Computed values

Boltzmann transport with scattering in proportion to the density of states (r2SCAN's bands fitted to HSE06's, with spin-orbit coupling) gives AuNa$_2$Sb (Cmcm) (temperature: 600, bands: hse06) a thermoelectric power of the undoped compound at 600 K, with relaxation time inversely proportional to the density of states of -315 μV/K.

Boltzmann transport with scattering in proportion to the density of states (r2SCAN's bands fitted to HSE06's, with spin-orbit coupling) gives SrBi2Te4 (R-3m) (temperature: 600, bands: hse06) a thermoelectric power of the undoped compound at 600 K, with relaxation time inversely proportional to the density of states of -280 μV/K.

Boltzmann transport with scattering in proportion to the density of states (r2SCAN's bands fitted to HSE06's, without spin-orbit coupling) predicts that Pb$_2$SSb$_2$Te$_4$ (P$\bar{3}$m1) (temperature: 600, bands: hse06) has a thermoelectric power of the undoped compound at 600 K, with relaxation time inversely proportional to the density of states of 261 μV/K.

Boltzmann transport with scattering in proportion to the density of states (r2SCAN's bands fitted to HSE06's, with spin-orbit coupling) gives Bi$_4$Se$_3$Te$_3$ (R3m) (temperature: 600, bands: hse06) a thermoelectric power of the undoped compound at 600 K, with relaxation time inversely proportional to the density of states of -53 μV/K.